DFT results

Task: estimate the r²SCAN+rVV10 result for the (110) surface of CdZnSn2N4 in Pc (remark: may be polar).
Answer: surface energy 1.70 J/m2

Q: What does r²SCAN give for Os2BaAs2 in I4/mmm?
A: The K_0 is 91 GPa.

Q: What does G₀W₀@r²SCAN (with r²SCAN's spin-orbit coupling added) give for AuRbSe3 in C2/c?
A: The calculated G0W0+SOC direct band gap is 2.34 eV and the calculated G₀W₀+SOC gap difference E_g(direct) − E_g(fundamental) is 0.24 eV.

Task: estimate the r²SCAN result for Ag5Ca2 in Ibam.
Answer: mean atomic volume 21.7 Å³/atom

Task: estimate the r²SCAN result for LiAg3Ta4O12 in Pm.
Answer: shear elastic modulus 73 GPa and elastic modulus 189 GPa

Task: estimate the r²SCAN result for Hf2Sc2SrSb2S in I4/mmm.
Answer: mean atomic volume 23.8 Å³/atom

Q: What does r²SCAN give for Ta36Si17C18Sb in P-6m2?
A: The mean atomic volume is 13.8 Å³/atom.

Q: What does r²SCAN give for TaZr2Si2 in Immm?
A: The shear elastic modulus is 87 GPa and the elastic modulus is 221 GPa.

Q: What does r²SCAN give for SrCa2O3 in Immm?
A: The ρ is 4.00 g/cc, the energy relative to competing phases is 30 meV atom⁻¹ and the energy of cohesion is 5.52 eV/atom.

Task: estimate the r²SCAN result for Zr2TeO7 in P21/c.
Answer: K_0 126 GPa

Task: estimate the r²SCAN+U result for FeAl5B3As8O32(AsO4) in C2 (remark: the magnetic order is undecided).
Answer: largest site-resolved magnetic moment 3.86 Bohr magnetons, magnetic polarization J 0.09 T and energy change from FM to the most stable non-FM ordering 0.0 meV per magnetic atom

Q: What does r²SCAN give for HfTa2O7 in Ima2?
A: The shear elastic modulus is 70 GPa and the elastic modulus is 184 GPa.

Task: estimate the r²SCAN+rVV10 result for Ba16CsO16 in Cmmm.
Answer: ρ 4.96 g/cc, energy relative to competing phases 96 meV atom⁻¹, energy of cohesion 5.13 eV/atom and density of states at the Fermi level 0.04 per eV per atom

Task: estimate the r²SCAN result for the (221) face of Be8Ge8P15N in P1.
Answer: surface energy 1.07 J/m2

Q: What does r²SCAN give for TaNiPt in Pmmn?
A: The shear elastic modulus is 61 GPa and the elastic modulus is 168 GPa.

Task: estimate the r²SCAN result for GaPd2Mg in Fm-3m.
Answer: shear elastic modulus 34 GPa and elastic modulus 94 GPa

Q: What does r²SCAN give for ZrUC2 in P4/mmm?
A: The formation energy is -0.60 eV/atom.

Q: What does r²SCAN give for wurtzite boron nitride?
A: The average electron effective mass is 0.41 m₀.

Task: estimate the r²SCAN result for Pd2Pr2O7 in Fd-3m.
Answer: formation energy -2.00 eV/atom

Task: estimate the r²SCAN result for Ti29N35 in I4/m.
Answer: mean atomic volume 10.1 Å³/atom

Q: What does r²SCAN give for Ti2AlLiO6 in R3?
A: The K_0 is 166 GPa.

Task: estimate the HSE06 result for Sc2TeO6 (scandium tellurate) in P321.
Answer: calculated VBM–CBM gap 4.96 eV

Task: estimate the RPBE result for the (11-22) face of TaTi6Sc2N9 in P-31m (slab: large).
Answer: adsorption energy of atomic hydrogen at the GGA-RPBE level -0.32 eV

Task: estimate the r²SCAN+rVV10 result for Sn2Cd2Sb3P in C2.
Answer: K_0 49 GPa